DFT results

compound, space group, functional, lowest optical-branch frequency at the BZ center (negative for an imaginary mode) [cm⁻¹]
Ge3Si3P4As2, #8, SevenNet-0+D3(BJ) (machine-learned potential), 54.69
Cd2Hg2SeTe3, #156, PET-OMat-S (machine-learned potential), 20.20
HfZrN2, #187, SevenNet-l3i5 (machine-learned potential), 147.7
LuReNiAl, #216, PBEsol, 143.4
TaNbW2Mo2, Amm2, SevenNet-l3i5 (machine-learned potential), 92.10
CuInSTe, R3m, PBEsol, 33.07
Mg2SnSiN4, #82, PET-OMAD-S (machine-learned potential), 217.9
VCoSi, #216, r2SCAN, 306.7
InGaSb2, #156, PET-OMat-S+D3(BJ) (machine-learned potential), 26.41
In4GaP4As, #8, PET-OMat-S+D3(BJ) (machine-learned potential), 47.24
Ti2BC, #11, PET-OMat-S (machine-learned potential), 214.1
Hg4ZnS5, #160, Stillinger-Weber (force field), 32.58
PdAuSn8, #21, PET-OMat-S (machine-learned potential), 34.44
BiSbSe2I2, #11, PET-OMat-S+D3(BJ) (machine-learned potential), 24.34
HfTiGe2Si2, #5, MACE-MPA-0 (machine-learned potential), 97.16
Ta2NbC3, I4/mmm, PBE, 132.4
MoGeSi, #107, PBEsol, 202.7
PtAgCu3, #160, SevenNet-0 (machine-learned potential), 44.03
TaNbC2, #12, PET-MAD-S 1.6 (machine-learned potential), 61.90
WMoSi4, #11, PBE, 148.1
HfNb2CN2, #44, PET-OMat-S (machine-learned potential), 107.3
SrCaH4, #26, PET-MAD-S 1.6 (machine-learned potential), 99.94
InSbSeTe2, #160, LDA, 44.35
NaYZnN2, #107, PET-OMAD-S (machine-learned potential), 120.8
SnGeSTe, #160, PET-OMAD-S (machine-learned potential), 68.71
CsRbI2, R-3m, MACE-MPA-0 (machine-learned potential), 41.83
WMo2Si6, #21, SevenNet-0 (machine-learned potential), 82.60
WHfSe4, #8, optB88-vdW, 73.43
ScPdZnAl, F-43m, PET-OMAD-S (machine-learned potential), 107.5
AuCuSnBi, #156, PET-MAD-S 1.6 (machine-learned potential), 69.77
Ca4AsSbO, I4mm, SevenNet-0+D3(BJ) (machine-learned potential), 72.24
CoNi3, I4/mmm, PET-OMat-S (machine-learned potential), 207.6